Q: What does HSE06 hybrid DFT give for a carbon-for-oxygen substitution in HfO₄Zr in Pc (on the O sublattice with 2 Hf and 2 Zr neighbours, average bond length 2.19 Å, total magnetization 1 μB for q = +3 and 0 μB for q = +2) (remark: it has rearranged away from the named sites; such values missed their lab check)?
A: The photoluminescence linewidth at 0 K for recombination of a conduction-band electron with the defect in charge state +3 is 0.49 eV.

Task: estimate the transition-state theory on r²SCAN+rVV10 result for the reaction Si-Si + NH3 → Si-NH2 + H-Si of one molecule with one Si-Si bond in amorphous silicon nitride with excess silicon and 13 at.% incorporated H (SiN:H, simulated as Si₅₂N₅₆H₁₆) (cleaving one typical 2.34 Å bond, attacked Si center with 3 N and 1 Si ligands, leaving Si with 2 N and 2 Si, angles to the bond at the leaving atom 98°, 118° and 121°) (remark: not checked against measurements; the glass is a bond-switching model; other bonds change too; leaves out any barrier to the bond's final parting; no tunnelling or back reaction).
Answer: lg r at 400 °C (reaction frequency r per bond in s⁻¹, gas uptake equilibrated at 1 bar) -12.8 and lg r at 900 °C (reaction frequency r per bond in s⁻¹, gas uptake equilibrated at 1 bar) -5.2

Task: estimate the rev-vdW-DF2//r²SCAN+rVV10 result for the reaction H2Se(g) → SeH* + H* (dissociative adsorption; SeH goes to the Ga atom and H to the Sb atom) at two bonded surface atoms (bare Ga and bare Sb) on clean (110) surface of GaSb (1.58 nm² supercell) (remark: r2SCAN+rVV10 missed its lab check on barriers).
Answer: activation energy from the adsorbed state 0.83 eV, transition-state energy relative to the separated reactants 0.12 eV and reverse barrier 0.91 eV

Task: estimate the rev-vdW-DF2 result for Mo/Si-terminated tetragonal MoSi₂(110) with one Si atom 4.5 Å below the surface replaced by Ga (remark: this method missed its lab check on pure metals).
Answer: substitution energy of Ga for Si (Ga referenced to gas-phase GaH₃ minus 3/2 H₂, Si to solid Si) -0.87 eV

Task: estimate the r²SCAN on r²SCAN+rVV10 geometries result for a Ga atom (in C2H6Ga; bonded to H and C, and to 2 O of the surface) of the adsorbed product of the step O-GaEt2* → O-GaHEt* + CH2=CH2 (earlier: GaEt3 binds at O-H and loses Et as C2H6) on (101) face of alpha-cristobalite SiO₂ carrying 4.9 hydroxyls per square nanometre as single silanols (adsorbed at an areal density of 0.61/nm²) (remark: the product may have lower forms).
Answer: Bader effective charge of gallium in the ground state 1.45 e, final-state partial charge on Ga from Bader analysis, including the charge of the core hole 1.77 e and Bader electron gain ΔN of the adsorbate in response to core ionization (overestimates the transferred charge) 0.24

Task: estimate the PBEsol on HSE06 geometries result for a niobium-for-hafnium substitution in monoclinic HfO₂ (charge 0, spin 1/2, about C1 symmetry, nucleus: Hf with 7 O at 2.04 to 2.24 Å, 3.41 Å from the atom with the most spin).
Answer: spin-up minus spin-down electron count in the atom's Voronoi cell 0.010 electrons

Q: What does r2SCAN meta-GGA give for OZn in P6₃mc (wurtzite phase, strained uniaxially along the (10-10) normal, zero transverse strain)?
A: The lowest phonon frequency at 15% tensile strain (small-supercell wavevectors, translational modes excluded, negative if imaginary) is 2.28 THz.

Task: estimate the r²SCAN+rVV10 result for a surface O atom (bonded to 5 La; 3.3 Å below the adsorbate-free surface's top heavy atom) beside reacted Cl2 (split into 2 × Cl (on La)) on hydroxylated (0001) surface of hexagonal La₂O₃ with 10.0 OH groups per nm² (adsorbed at an areal density of 0.83/nm²) (remark: one of several forms of this termination; the surface is metastable, as it has a lower form; other products may be lower).
Answer: shortest O–La bond 2.41 Å and max. O-La bond distance 3.03 Å

Q: What does r2SCAN meta-GGA give for a Ga atom (bonded to 4 O; 3.12 Å from the defect) at an O vacancy (charge +2; the missing O was bonded to 1 In and 3 Ga; nearest metals Ga at 2.1 Å, Ga at 2.2 Å, Ga at 2.3 Å, In at 2.5 Å and Ga at 3.1 Å) in In-Ga-Zn oxide (amorphous, 1:4:1 metal atomic ratio) (remark: such values missed their lab check; a learned potential made the glass; includes a lasting rearrangement of the glass)?
A: The ⁷¹Ga QCC (C_Q) is 5.4 MHz and the EFG asymmetry parameter η is 0.72.

Task: estimate the r2SCAN meta-GGA result for Ta diffusion in the Ir bulk (remark: this method missed its lab check).
Answer: Q = E_f + Em (E_f = 0 if no defect must form) 4.38 eV

Task: estimate the r²SCAN with a full core hole result for an O atom (neighbours Zn at 1.95 Å (which has 4 O), Zn at 2.14 Å (5 O), In at 2.24 Å (5 O), In at 2.27 Å (6 O)) in non-crystalline In-Zn oxide of metal composition In:Zn = 1:3 (quenched structure 6, no defects, broadening of 1 eV, energy axis shifted so the ZnO peak matches experiment) (remark: not checked against measurements; a learned potential made the glass).
Answer: oxygen K-edge photoabsorption cross section at peak 1 of 4 0.91 Mb, O K-edge XAS peak cross-section (peak 2 of 4) 0.93 Mb, photoabsorption cross-section σ at the 3rd of 4 O K-edge peaks 0.87 Mb and O K-edge XAS intensity at the top of peak 4 of 4 (as a cross section) 0.45 Mb

Q: What does HSE06 hybrid DFT give for carbon on the oxygen site with added fluorine near the interface of a-SiO₂ on a-InGaZnO₄ (at a depth of 4.0 Å in amorphous InGaZnO₄ from interface 1) (remark: one site in one model; includes a wider rearrangement of the stack; an unsure charge correction; not checked against measurements)?
A: The binding energy (positive if bound) relative to interstitial F 5.1 Å into the amorphous InGaZnO₄, Fermi level at the VBM of amorphous InGaZnO₄ is 1.12 eV, the binding energy of F relative to interstitial F at 5.1 Å into the amorphous InGaZnO₄, positive for bound, EF at the a-InGaZnO₄ midgap is 1.12 eV and the F dissociation energy to interstitial F 5.1 Å into a-InGaZnO₄, EF at the CBM of a-InGaZnO₄ is 1.09 eV.